| Compound | Space group | Functional | Result |
|---|---|---|---|
| IrRuBaGe2 | I-4m2 | r²SCAN | average QTAIM atomic volume of Ba 25.2 Å³; average QTAIM atomic volume of Ru 19.4 Å³; average QTAIM atomic volume of Ir 22.5 Å³; average QTAIM atomic volume of Ge 19.1 Å³ |
| CH7NO | Pbca | r²SCAN+rVV10 | average QTAIM atomic volume of C 9.1 Å³; average QTAIM atomic volume of H 4.5 Å³; average QTAIM atomic volume of O 15.1 Å³; average QTAIM atomic volume of N 17.8 Å³ |
| Pt2Fe | Cmcm | r²SCAN | average QTAIM atomic volume of Fe 9.8 Å³; average QTAIM atomic volume of Pt 16.9 Å³ |
| C13H19NO4S | P21 | r²SCAN+rVV10 | average QTAIM atomic volume of C 7.6 Å³; average QTAIM atomic volume of H 6.3 Å³; average QTAIM atomic volume of O 17.3 Å³; average QTAIM atomic volume of N 10.6 Å³; average QTAIM atomic volume of S 5.8 Å³ |
| Zn6Pd5Ir | Cmmm | r²SCAN | average QTAIM atomic volume of Ir 18.9 Å³; average QTAIM atomic volume of Pd 16.4 Å³; average QTAIM atomic volume of Zn 10.8 Å³ |
| CaNiZn | Imma | r²SCAN | average QTAIM atomic volume of Ca 13.5 Å³; average QTAIM atomic volume of Ni 19.1 Å³; average QTAIM atomic volume of Zn 18.8 Å³ |
| NbCoB3 | Cmcm | r²SCAN | average QTAIM atomic volume of Nb 10.8 Å³; average QTAIM atomic volume of Co 9.6 Å³; average QTAIM atomic volume of B 7.6 Å³ |
| Rh2FeSr2 | C2/c | r²SCAN | average QTAIM atomic volume of Sr 19.8 Å³; average QTAIM atomic volume of Fe 19.1 Å³; average QTAIM atomic volume of Rh 27.9 Å³ |